DFT results

r2SCAN+D3(BJ)-ATM gives neutral La_{i} in Na2LaYSe4 [#10] (32-site supercell, all Δμ = 0 relative to the elemental phases) (remark: doubtful: it includes the strain energy of another functional's geometry) an energy of formation of 0.45 eV. r2SCAN+D3(BJ) predicts that neutral V_{Zn} in ZnTa2N4 [#227] (28-site supercell, all Δμ = 0 relative to the elemental phases) has an energy of formation of 5.30 eV. DFT-PBEsol predicts that neutral V_{P} (site 3 of 5) in Ga6NP5 [#156] (48-site supercell, all Δμ = 0 relative to the elemental phases) has an energy of formation of 2.86 eV. DFT (r2SCAN) predicts that neutral Hf_{Fe} in Hf3FeCo2 [#164] (36-site supercell, all Δμ = 0 relative to the elemental phases) has an energy of formation of 2.62 eV. DFT (r2SCAN) gives neutral In_{Se} in Zr4InC2Se [#187] (32-site supercell, all Δμ = 0 relative to the elemental phases) an energy of formation of 4.06 eV. PET-MAD-S 1.6+D3(BJ) (machine-learned potential) predicts that neutral F_{i} in Zn5SSe3Te [#8] (30-site supercell, all Δμ = 0 relative to the elemental phases) has an energy of formation of -2.30 eV. SevenNet-0 (machine-learned potential) predicts that neutral V_{S} (site 4 of 4) in Mg2Zn3S4Se [#44] (30-site supercell, all Δμ = 0 relative to the elemental phases) has an energy of formation of 3.84 eV. TM predicts that neutral Ti_{Al} (site 2 of 3) in Ti6CuAl5 [#65] (36-site supercell, all Δμ = 0 relative to the elemental phases) (remark: doubtful: it includes the strain energy of another functional's geometry) has an energy of formation of 1.23 eV. PET-OMat-S+D3(BJ) (machine-learned potential) gives neutral V_{H} in perovskite CsCaH3 [#221] (40-site supercell, all Δμ = 0 relative to the elemental phases) an energy of formation of 1.17 eV. rSCAN gives a neutral O vacancy (next to 2 Ge and 1 Sn) in SnGe2SiO8 [Cmmm] (24-atom cell, from the pure elements) (remark: doubtful: it includes the strain energy of another functional's geometry) an energy of formation of 4.46 eV. MACE-MPA-0 (machine-learned potential) predicts that a neutral Sr vacancy in SrTeO4 [I41/a] (24-atom cell, from the pure elements) has an energy of formation of 9.97 eV. DFT-PBEsol gives a neutral H interstitial in MnZnFe4O8 [F-43m] (28-atom cell, from the pure elements) an energy of formation of 1.32 eV. r2SCAN+D3(BJ) gives neutral Zr_{Sn} (site 1 of 2) in Zr2TiSn2Se10 [#156] (45-site supercell, all Δμ = 0 relative to the elemental phases) an energy of formation of -2.73 eV. r2SCAN+SOC gives a neutral Sb-on-Ir antisite (site 3 of 3) in Sr2Ir4SnSb3 [P-4m2] (30-atom cell, from the pure elements) (remark: doubtful: it includes the strain energy of another functional's geometry) an energy of formation of 1.73 eV. hybrid DFT (HSE06) predicts that neutral V_{Ga} in Ti2Ru3Ga [#123] (24-site supercell, all Δμ = 0 relative to the elemental phases) (remark: doubtful: it includes the strain energy of another functional's geometry) has an energy of formation of 4.43 eV. BEEF-vdW predicts that a neutral Ga vacancy in Y3Zn2Ga [P-3m1] (36-atom cell, from the pure elements) (remark: doubtful: it includes the strain energy of another functional's geometry) has an energy of formation of 1.95 eV. DFT (LDA) gives neutral V_{Sn} (site 1 of 2) in Sn2F3Cl [#198] (24-site supercell, all Δμ = 0 relative to the elemental phases) (remark: doubtful: it includes the strain energy of another functional's geometry) an energy of formation of 2.46 eV. PET-OMat-S (machine-learned potential) predicts that a neutral Si-on-Zr antisite in Zr2Al2Si2C5 [R-3m] (33-atom cell, from the pure elements) has an energy of formation of 4.02 eV. rev-vdW-DF2 gives neutral H_{i} in Sc8Ta [#139] (Ta-rich limit, 27-atom supercell) (remark: doubtful: it includes the strain energy of another functional's geometry) an energy of formation of -0.83 eV. DFT (r2SCAN) predicts that a neutral Li interstitial in CsSrF3 [R-3c] (30-atom cell, from the pure elements) has an energy of formation of 1.68 eV. DFT-PBEsol predicts that a neutral H interstitial in RbScHgBr6 [P312] (27-atom cell, from the pure elements) has an energy of formation of 1.30 eV. r2SCAN+rVV10 predicts that neutral Cu_{i} in NaMgCuF6 [#149] (27-site supercell, all Δμ = 0 relative to the elemental phases) has an energy of formation of -2.00 eV. DFT-PBEsol gives neutral V_{Ti} (site 2 of 2) in NbTi3O8 [#71] (36-site supercell, all Δμ = 0 relative to the elemental phases) an energy of formation of 6.75 eV. hybrid DFT (HSE06) predicts that a neutral Hg interstitial in Hg2Zn5Se2Te5 [P1] (28-atom cell, from the pure elements) (remark: doubtful: it includes the strain energy of another functional's geometry) has an energy of formation of 2.13 eV. optB86b-vdW predicts that neutral V_{Au} (site 3 of 4) in PdAu9Ag2 [#123] (24-site supercell, all Δμ = 0 relative to the elemental phases) (remark: doubtful: it includes the strain energy of another functional's geometry) has an energy of formation of 0.81 eV. BEEF-vdW gives neutral V_{In} (site 7 of 7) in In7PAs4Sb2 [#160] (42-site supercell, all Δμ = 0 relative to the elemental phases) (remark: doubtful: it includes the strain energy of another functional's geometry) an energy of formation of 3.53 eV. DFT-PBEsol predicts that a neutral O vacancy (site 1 of 3) in BaSrSiO4 [P21/m] (28-atom cell, from the pure elements) has an energy of formation of 5.74 eV. DFT-PBEsol gives neutral Si_{C} (site 4 of 8) in W3Si5C8 [#8] (32-site supercell, all Δμ = 0 relative to the elemental phases) an energy of formation of 1.82 eV. DFT (r2SCAN) gives neutral Al_{Cu} (next to 3 Al and 9 Cu) in Ag3Cu2Al3 [#156] (32-site supercell, all Δμ = 0 relative to the elemental phases) an energy of formation of -0.22 eV. SevenNet-0 (machine-learned potential) predicts that neutral Mn_{Pd} (4-fold site) in Ca2MnPd3As4 [#115] (30-site supercell, all Δμ = 0 relative to the elemental phases) has an energy of formation of 0.67 eV. DFT (r2SCAN) gives neutral V_{Sc} (4-fold site) in Sc4BiS2 [#11] (28-site supercell, all Δμ = 0 relative to the elemental phases) an energy of formation of 1.48 eV. DFT (r2SCAN) gives neutral He_{i} in Ti5TaN6 [#12] (36-site supercell, all Δμ = 0 relative to the elemental phases) an energy of formation of 4.98 eV.